Compound & Symmetry & Theory & Incompressibility [GPa] \\
\hline
TbBi2O4Br & P4/mmm & DFT (r2SCAN) & 75 \\
Ho3AlC3 & Pnma & r2SCAN+D4 & 126 \\